Simulation summary

r2SCAN meta-GGA predicts that Hg4SrBiAs [R-3m] (2 + 2 superlattice) has a calculated band gap of 0.00 eV.
rev-vdW-DF2 predicts that PbSeS [P4/nbm] (2 + 2 superlattice) has a calculated band gap of 0.00 eV.
PBEsol+DMFT gives Ti$_{2}$WAl$_{2}$Ga [C2/m] a calculated band gap of 0.00 eV.
r2SCAN+rVV10 gives Sn$_{2}$Ge$_{2}$SSe$_{3}$ [Pm] (2 + 2 superlattice) a calculated band gap of 0.71 eV.
HSE06 hybrid DFT gives HfNiAuSi$_{2}$ [I-4m2] a calculated band gap of 0.00 eV.
vdW-DF-cx predicts that CaLaTeSe [P4/mmm] (3 + 3 superlattice) has a calculated band gap of 0.00 eV.
PBE0 predicts that wurtzite-derived Mg2SbN3 [Cmc21] has a calculated band gap of 3.44 eV.
MS2 predicts that HgCu$_{2}$SbS$_{4}$ [I-42m] has a calculated band gap of 0.00 eV.
HSE06 hybrid DFT gives Ba2BiSbO6 [Cm] (2 + 2 superlattice) a calculated band gap of 1.34 eV.
r2SCAN+rVV10 gives Ti$_{3}$Sn [Pm-3n] a calculated band gap of 0.00 eV.
evGW@r2SCAN predicts that Nb$_{2}$CoIrSi$_{2}$ [P-4m2] (2 + 2 superlattice) has a calculated band gap of 0.62 eV.
GGA-PBEsol predicts that LuAgTe$_{2}$ [P-3m1] has a calculated band gap of 0.36 eV.